Simulation summary

Ta2Cu(001) surface (No. 129) by RPBE -> DFT (RPBE) adsorption energy for O* -1.39 eV
Zn3CrN4(010) surface (No. 31) by RPBE -> DFT (RPBE) adsorption energy for H* -0.52 eV
SrMn2F6 (No. 62) by r2SCAN+U+rVV10 -> enthalpy of formation -3.37 eV atom⁻¹
BaO2·8H2O (No. 15) by HSE06 -> computed bandgap energy 5.57 eV
SiP2O7 (No. 176), Cl in an interstitial position by the study of a defect (r2SCAN, against HSE06's band edges) -> E_f(defect) at EF = (EV + EC)/2 for the most favorable chemical potentials 2.70 eV, interstitial formation energy at mid-gap (elemental reference) 1.50 eV
CsDyZnTe3 (Cmcm) by r2SCAN+rVV10 -> enthalpy of formation -1.31 eV atom⁻¹
LiAlO2 (I-42d), (110) surface by RPBE -> DFT (RPBE) adsorption energy for H* 0.36 eV
Ca4Al6O13 (No. 217), neutral O vacancy by r2SCAN -> net moment change per monovacancy (ΔM_vac) 0.00 μ_B
Ta2V3C4(201) surface (No. 12) by r2SCAN -> surface energy per unit area 2.20 J/m2
Cu2MoBr6 (C2/m) by r2SCAN+rVV10 -> incompressibility 24 GPa
ZrFe2Si2 (No. 57), without spin polarization by r2SCAN -> crystal density 6.63 g/cc, cohesive energy per atom 5.31 eV atom⁻¹, DOS at EF 0.425 per eV per atom
Cu13Ge2 (No. 2) by r2SCAN -> crystal density 9.02 g/cc, E_compound − E_competing phases 20 meV atom⁻¹, cohesive energy per atom 3.87 eV atom⁻¹, DOS at EF 0.26 per eV per atom
Al2SbP (No. 122) by HSE06+D3 -> enthalpy of formation -0.40 eV atom⁻¹
Ta3Te4S2 (No. 12) by r2SCAN+D4 -> average volume per atom 25.5 Å³/atom
Sc4GeS3 (No. 139) by r2SCAN+rVV10 -> incompressibility 100 GPa
Zn3TeS2 (No. 9), H in an interstitial position by the study of a defect (r2SCAN, against HSE06's band edges) -> E_f(defect) at EF = (EV + EC)/2 for the most favorable chemical potentials 1.98 eV
Ag2Ga2SeS3 (No. 5), vanadium on the Ga site by the study of a defect (r2SCAN, along one configuration coordinate) -> FWHM of the defect emission band at 300 K 0.26 eV, Huang-Rhys factor of the defect 5.6
Ce2Mo2C3(31-1) surface (No. 12) by r2SCAN -> r²SCAN adsorption energy of H -1.06 eV, r2SCAN Ead(OH) -2.232 eV, r2SCAN adsorption energy of H relative to that of OH 1.18 eV
Pd2AgBi(211) surface (No. 225) by r2SCAN -> surface energy per unit area 0.96 J/m2
Pb2TeSe (No. 166) by r2SCAN+rVV10 -> average volume per atom 31.5 Å³/atom
HfZrCN (No. 160) by r2SCAN -> elongation of the equilibrium morphology 1, ECS flatness 1, surface area fraction of the dominant form on the equilibrium crystal shape 100 %, Wulff-averaged surface energy 1.674 J/m2, energy of formation for a particle 5 nanometres in size -1.352 eV atom⁻¹, sphericity of the Wulff shape 0.81
La3Au4In7 (No. 12) by r2SCAN -> incompressibility 78 GPa
MnPd3Ge2 (No. 62) by r2SCAN -> shear modulus G 50 GPa, E 134 GPa
Ca3Pd2Bi3 (No. 63) by r2SCAN+rVV10 -> incompressibility 58 GPa
Ge3N4 (P31c), Fe on Ge's site by the study of a defect (r2SCAN, along one configuration coordinate) -> FWHM of the defect emission band at 300 K 0.54 eV, Huang-Rhys factor of the defect 6.3
Bi2SbSe (R-3m), (10-17) surface by r2SCAN+rVV10 -> surface energy per unit area 0.42 J/m2
Sc2ZrO(110) surface (No. 65) by r2SCAN+rVV10 -> surface energy per unit area 1.80 J/m2
Al15Ge16VO48 (No. 149) by r2SCAN -> computed bandgap energy 1.32 eV
Sr2BiO4 (Pbam), (011) surface by r2SCAN -> work function φ 3.59 eV
RbLuZnSe3 (No. 63) by r2SCAN+rVV10 -> enthalpy of formation -1.60 eV atom⁻¹
Zr2TiN (Immm) by r2SCAN -> elongation of the equilibrium morphology 1.04, ECS flatness 1.12, surface area fraction of the dominant form on the equilibrium crystal shape 41.5 %, Wulff-averaged surface energy 1.95 J/m2, energy of formation for a particle 5 nanometres in size -0.767 eV atom⁻¹, sphericity of the Wulff shape 0.91
In4Sb3As (I-42m) by HSEsol -> enthalpy of formation -0.23 eV atom⁻¹